Simulation summary

Q³ α-cristobalite SiO2(101) surface (4.9 SiOH nm⁻²), band of the C-C stretch of CH bonded to two C and Ru (the lower in wavenumber of 2 such; one mode per cell) at the reacting site before the step O-Ru(C5H5)* + H2O → O-Ru(OH)* + CpH (earlier: RuCp2 binds at O-H and loses Cp as CpH), 1.6 nm² cell | rev-vdW-DF2 (remark: not checked against measurements) | absolute IR intensity A per cell (E-field perpendicular to the surface): 5.0 km/mol
β-Si3N4(0001) with 6.0 NH2/nm² and 6.0 NH/nm², band of the rock of CH3 bonded to C (mixed with the rock of CH3 bonded to N; one mode per cell) at the reacting site after the step N-Hf(NH2)(NEtMe)2* + NH3 → N-Hf(NH2)2(NEtMe)* + HNEtMe (earlier: Hf(NEtMe)4 binds at N-H and loses NEtMe as HNEtMe, then NH3 replaces the grafted group's NEtMe with NH2, releasing HNEtMe), 1.5 nm² cell | GGA-PBEsol (remark: not checked against measurements; the product may have lower forms) | absolute IR intensity A per cell (E-field perpendicular to the surface): 2.5 km/mol
OH-terminated amorphous InGaZnO4 (6.9 OH nm⁻²), band of the bend of OH bonded to Si (one mode per cell) at the reacting site after the step O-SiH3* + H2O → O-SiH2(OH)* + H2 (earlier: SiH3(NiPr2) binds at O-H and loses NiPr2 as HNiPr2), 1.2 nm² cell | GGA-PBEsol (remark: not checked against measurements; one small patch, and a learned potential made the glass; the product may have lower forms; rough, from few k-points) | in-plane infrared intensity Ix + Iy per cell: 110 km/mol
OH/H-terminated Ge(100)-(2×1) (one of each per dimer, all OH on the same side of the dimer row), band of the Ge-O stretch of OH bonded to Ge (2 modes per cell) at the reacting site after the step O-H* + Hf(NEtMe)4 → O-Hf(NEtMe)3* + HNEtMe, 1.3 nm² cell | r²SCAN+rVV10 (remark: not checked against measurements; the product may have lower forms) | absolute IR intensity A per cell (E-field perpendicular to the surface): 25 km/mol
Si(110) with adsorbed H covering the rest of the surface, band of the bend of SiH bonded to Ge and two Si (2 modes per cell) at the reacting site after the step AsH3(g) → AsH2* + H* (at two bonded surface atoms (bare Ge and bare Ge)), 1.3 nm² cell | r²SCAN+rVV10 (remark: not checked against measurements; the product may have lower forms) | absolute IR intensity A per cell (E-field perpendicular to the surface): 1.6 km/mol
bare Ir(111), band of the skeletal bend at CH bonded to two C and Pt (mixed with the skeletal bend at C bonded to three C; the lower in wavenumber of 2 such; 2 modes per cell) at the reacting site after the step Pt(MeCp)Me3 → Pt(MeCp)Me2* + Me*, 1.0 nm² cell | GGA-PBEsol (remark: not checked against measurements; other bonds also changed, which the equation doesn't show; the product may have lower forms) | absolute IR intensity A per cell (E-field perpendicular to the surface): 1.3 km/mol
surface-hydroxylated α-Al2O3(0001) with bridge-bonded OH at an areal density of 15.3 nm⁻², band of the bend of OH bonded to two Al (the highest in wavenumber of 4 such; 4 modes per cell) at the reacting site after the step O-H* + MoF6 → O-MoF5* + HF, 1.4 nm² cell | r²SCAN+rVV10 (remark: not checked against measurements; the product may have lower forms) | absolute IR intensity A per cell (E-field perpendicular to the surface): 35 km/mol
hydroxylated monoclinic HfO2(-111), with 2.3 terminal OH and 2.3 bridging OH per nm², band of the skeletal bend at Si bonded to C, two Cl and two O (one mode per cell) at the reacting site after the step O-H* + Si(nPr)Cl3 → O-Si(nPr)Cl2* + HCl, 1.3 nm² cell | rev-vdW-DF2 (remark: not checked against measurements; the product may have lower forms) | absolute IR intensity A per cell (E-field perpendicular to the surface): 0.1 km/mol
bare molybdenum (110) substrate, band of the twist of CH2 bonded to C and Ru (mixed with the rock of CH2 bonded to C and Ru; the higher in wavenumber of 2 such; one mode per cell) at the reacting site after the step Ru(dmbd)(CO)3 → Ru(dmbd)(CO)2* + CO* (dmbd = 2,3-dimethylbutadiene), 1.1 nm² cell | rev-vdW-DF2 (remark: not checked against measurements; the product may have lower forms) | absolute IR intensity A per cell (E-field perpendicular to the surface): 0.2 km/mol
bare Ru(0001), band of the in-plane vibration of H bonded to three Ru (mixed with the up-and-down vibration of H bonded to three Ru; the higher in wavenumber of 2 such; 3 modes per cell) at the reacting site after the step SiH3* → SiH2* + H* (earlier: SiH4 dissociates at its bond to H), 1.0 nm² cell | rev-vdW-DF2 (remark: not checked against measurements; other bonds also changed, which the equation doesn't show; the product may have lower forms) | absolute IR intensity A per cell (E-field perpendicular to the surface): 1.4 km/mol
zinc-blende ZnS(110) with 1 ML of H2S (one per surface Zn), one-third dissociated into SH and H, band of the wag of SH2 bonded to Zn (mixed with the rock of SH2 bonded to Zn; the higher in wavenumber of 2 such; 2 modes per cell) at the reacting site before the step S-H* + MoO2Cl2 → S-MoO2Cl* + HCl, 1.2 nm² cell | GGA-PBEsol (remark: not checked against measurements) | absolute IR intensity A per cell (E-field perpendicular to the surface): 0.0 km/mol